Simulation summary

r2SCAN+rVV10 run on hydroxylated hexagonal La2O3(0001), with 10.0 OH per nm², surface O atom (bonded to 4 La; 3.1 Å below the adsorbate-free surface's top heavy atom) beside intact adsorbed HCOOH, coverage 0.83 per nm² (remark: one of several forms of this termination; the surface is metastable, as it has a lower form; at best metastable, as a reacted form is lower; a bond of the surface opens) finished: length of the shortest oxygen–lanthanum bond = 2.43 Å, longest O–La bond length = 2.97 Å